Calculated properties

According to ωB97M-V//r²SCAN+rVV10, ZnEt2 adsorbed on bare GaSb(110) (coverage 0.63 per nm², intact) (remark: the same calculation in r2SCAN+rVV10 missed its lab check; at best metastable, as a reacted form is lower in r2SCAN+rVV10) has an adsorption energy (negative if bound) of -0.95 eV.

At the r²SCAN+rVV10//rev-vdW-DF2 level, MoBr4 adsorbed on Mo(110) precovered with 10.7 Si per nm² (1.12 nm² cell) (remark: the same calculation in rev-vdW-DF2 missed its lab check on clean surfaces) shows an adsorption energy (negative if bound) of -2.58 eV.

According to rev-vdW-DF2, CH3CCH adsorbed on θ-CuAl2(101) (Al/Cu-terminated) (remark: this method missed its lab check) has an adsorption energy (negative if bound) of -1.93 eV and a formation energy (against CH4(g) and H2(g)) of 2.91 eV.

According to RPBE-D3//r²SCAN+rVV10, Ta(NMe2)5 adsorbed on Ge(100)-(2×1), with one OH and one H on each dimer, and every OH on the same side of the row (intact molecule, surface coverage 0.78 nm^-2) (remark: not checked against measurements; at best metastable, as a reacted form is lower in r2SCAN+rVV10) has an adsorption energy (negative if bound) of -0.73 eV.

According to r²SCAN+rVV10, HCOOH on the chlorinated (-111) surface of monoclinic HfO2, carrying 2.3 terminal and 6.9 bridging Cl per nm² (intact molecule, surface coverage 0.76 nm^-2) (remark: not checked against measurements) has an adsorption energy (negative if bound) of -0.51 eV.

According to rev-vdW-DF2//r²SCAN+rVV10, SiMe3Cl adsorbed on hydroxylated α-Al2O3(0001), with 5.1 terminal OH and 5.1 bridging OH per nm² (coverage 0.73 per nm², intact) (remark: not checked against measurements; at best metastable, as a reacted form is lower in r2SCAN+rVV10) has an adsorption energy (negative if bound) of -0.38 eV.

At the RPBE//rev-vdW-DF2 level, (CH3)2NNH2 adsorbed on Rh(111) precovered with 2.5 Me-amd per nm² (1.57 nm² cell, Me-amd: N,N'-dimethylacetamidinate) (remark: the same calculation in rev-vdW-DF2 missed its lab check on clean surfaces) shows an adsorption energy (negative if bound) of 1.06 eV.

At the HSE06-D3//r²SCAN+rVV10 level, C2H6 adsorbate on Si(111) with a complete Si–Cl termination layer (intact molecule, surface coverage 0.87 nm^-2) (remark: not checked against measurements) shows an adsorption energy (negative if bound) of -0.18 eV.